DFT results

formula & case & theory & remark & vertical emission energy for recombination of a conduction band electron with the defect in charge state +1 [eV] & vertical absorption energy for exciting an electron from the defect at charge 0 to the conduction band [eV] \\
\hline
monoclinic HfO$_{2}$ & point defect Hf$_{i}$, μ$_{tot}$(q = +1) = 1 μB, μ$_{tot}$(q = 0) = 0 μB, q = +1 in a metastable atomic configuration & HISS & such values missed their lab check & 0.38 & 1.98 \\